DFT results

Compound; Space group; System; Method; Computed direct band gap [eV]
scandium oxysulfide (Sc2O2S); P-3m1; +3% isotropic strain within the (0001) plane; DFT-PBEsol; 2.837
magnesium sulphate (MgSO4); Pmn21; in the CdSO4 lattice; r²SCAN+rVV10; 5.810
Ti3S5Se; Cm; in the Hf3S5Se lattice; HSE06+D3(BJ); 0.962
LiNbO3-type zinc metagermanate; -; shear strain of +1.8% between the [1-100] and [11-20] directions; HSE12s; 4.147